{"compound": "Al3BP4", "space_group": "P-43m", "method": "CHGNet 0.3.0 (machine-learned potential)", "excess enthalpy over a mechanical mixture of F-43m BP and F-43m AlP [meV per atom]": 79.17}